First-principles data

| Crystal | Case | Theory | Remark | Binding energy to a neighbouring Ni vacancy (positive if they attract) [eV] | Barrier to hop into a neighbouring Ni vacancy [eV] |
|---|---|---|---|---|---|
| Ge substituting for Ni in amorphous Ni60Nb40 | mean over sites | PBEsol on r2SCAN geometries | not checked against measurements; a learned potential made the glass; only 2 sites gave a value; sites were chosen for an easy hop of the host's atom | 0.22 | 0.16 |